Compound & Space group & experimental value & Method & Remark & Calculated bandgap energy [eV] \\
\hline
CdLi$_{2}$GeO$_{4}$ & I$\bar{4}$2m, no. 121 & - & hybrid DFT (HSE06) & - & 3.92 \\
Al$_{2}$ZnP$_{2}$S & Pmn2$_{1}$, no. 31 & - & DFT (r2SCAN) & - & 2.21 \\
Mg3In4Se9 & C2 & - & hybrid DFT (HSE06) & - & 2.19 \\
CuAl2PN4 & I-42m & - & an optimally tuned hybrid with spin-orbit coupling & - & 3.46 \\
Ti4Ru3 & R-3 & - & DFT (r2SCAN) & - & 0.00 \\
Rh$_{3}$Th$_{3}$Sb$_{4}$ & I$\bar{4}$3d, no. 220 & - & hybrid DFT (HSE06) & - & 0.00 \\
GdAgHg2Cd12S16 & I-42m & - & hybrid DFT (HSE06) & - & 1.70 \\
RbKAl2Ta2O6F6 & Imm2 & - & hybrid DFT (HSE06) & - & 5.93 \\
LiAs3O8 & P21/c & - & hybrid DFT (HSE06) & - & 3.11 \\
Ba$_{3}$V$_{6}$O$_{19}$ & P1, no. 1 & - & G0W0 with spin-orbit coupling & - & 3.94 \\
Ir$_{2}$Os & I4/mmm, no. 139 & - & r2SCAN+rVV10 & - & 0.00 \\
Ga$_{2}$O$_{3}$ & P$\bar{3}$m1, no. 164 & Ga2O3 (β, C2/m): band gap = 4.6 eV & DD-r2SCANH with spin-orbit coupling & - & 3.04 \\
LiNiSi2O6 & P21/c & - & r2SCAN+U & - & 0.16 \\
NiSrO$_{2}$ & Pmmm, no. 47 & - & r2SCAN+U & - & 1.37 \\
PdZn$_{3}$Mg$_{3}$O$_{8}$ & R$\bar{3}$m, no. 166 & - & DFT (r2SCAN) & - & 2.08 \\
ScB4 & P4/mbm & - & DFT (r2SCAN) & - & 0.00 \\
Sn$_{8}$Ga$_{31}$MoSb$_{16}$Te$_{8}$ & Cm, no. 8 & - & hybrid DFT (HSE06) & - & 0.48 \\
AcLaN₂ & Pmm2 & - & hybrid DFT (HSE06) & - & 1.19 \\
Y$_{2}$Te$_{3}$ & C2/m, no. 12 & - & hybrid DFT (HSE06) & - & 1.37 \\
Al$_{4}$Zn$_{7}$Cu$_{2}$Li$_{4}$Se$_{16}$ & I$\bar{4}$2m, no. 121 & - & hybrid DFT (HSE06) & - & 2.25 \\
Sn$_{3}$Co$_{2}$Te$_{3}$ & R32, no. 155 & - & hybrid DFT (HSE06) & - & 0.00 \\
MgLi$_{4}$N$_{2}$ & P6$_{3}$mc, no. 186 & - & hybrid DFT (HSE06) & - & 3.49 \\
Sc$_{2}$PbSr$_{3}$As$_{2}$O$_{12}$ & Pn$\bar{3}$m, no. 224 & - & hybrid DFT (HSE06) & - & 5.16 \\
ZrTl$_{2}$O$_{5}$ & Pnma, no. 62 & - & DD-r2SCANH with spin-orbit coupling & - & 1.86 \\
Cs5Cd4As2Te2I3 & P4/mmm & - & hybrid DFT (HSE06) & - & 2.03 \\
LuO$_{2}$H & P2$_{1}$/m, no. 11 & - & hybrid DFT (HSE06) & - & 5.59 \\
Be$_{2}$Li$_{6}$O$_{5}$ & P$\bar{1}$, no. 2 & - & DD-RSH-CAM & - & 9.40 \\
Zr$_{7}$LaNaO$_{16}$ & R3, no. 146 & - & DFT (r2SCAN) & - & 4.54 \\
Si$_{3}$P$_{4}$ & I$\bar{4}$2m, no. 121 & - & LAK & - & 1.18 \\
Al$_{2}$ZnGe$_{3}$Te$_{3}$ & C2/m, no. 12 & - & DFT (r2SCAN) & - & 0.00 \\
AgNdCl$_{4}$ & P3, no. 143 & - & hybrid DFT (HSE06) & 4f levels left out & 4.87 \\
Ba31O30(OH)Br & I4mm & - & DFT (r2SCAN) & - & 2.51 \\